PBEsol predicts that IrRuTiMg (space group F-43m, No. 216) (-1% (111) biaxial strain) has a volume of 14.2 Å³ per atom.

r²SCAN gives ZrCa6Se8 (space group Fm-3m, No. 225) (+2.4% (111) biaxial strain) an energy relative to the unstrained cell of 8.305 meV/atom and a mean in-plane stress, positive in tension of 1.971 GPa.